DFT results

At the Boltzmann equation in r2SCAN level, inverse trirutile Cr₂TeO₆ (remark: without scattering by spins) shows a ratio of maximum to minimum directional lattice thermal conductivity at room temperature from the Boltzmann transport equation with the r2SCAN functional of 1.33, a worst-direction phonon thermal conductivity k_ph at room temperature (Boltzmann transport, r2SCAN) of 36.83 W/mK and an average lattice thermal conductivity at room temperature (r2SCAN) of 40.8 W/mK.
At the r2SCAN level, ScPdAl (space group No. 189) shows a volume per atom of 17.5 A^3/atom.
At the r2SCAN with the gap of HSE06, with independent particles level, Ruddlesden-Popper Sr₂TiO₄ (gap: own) shows a maximum principal long-wavelength index of refraction of 2.07 and an effective single-oscillator energy of 8.2 eV.
At the r2SCAN+rVV10 level, SrZrSi2O7 (space group P21/c) shows a bulk elastic modulus of 111 GPa.
According to r2SCAN, the (001) surface plane of Sc₅Se₄S (space group No. 87) has a surface energy γ of 0.52 J/m^2.
At the r2SCAN level, CeCu2Zn3 (space group P6/mmm) shows a density ρ of 7.83 g cm⁻³, an energy relative to the most stable decomposition products of -38 meV/atom, an atomization energy per atom of 2.99 eV/atom and an electronic DOS g(E_F) of 0.62 per eV per atom.
According to r2SCAN, the (110) surface of SrAgGe2 (space group Cmcm) has a surface energy γ of 0.71 J/m^2.
At the anisotropic Eliashberg theory in r2SCAN level, Rh₂Zn₃ (space group No. 139) (spin-orbit: if heavy) shows a superconducting transition temperature from anisotropic Eliashberg theory in r2SCAN, including any correction for spin-orbit coupling of 0.0 K.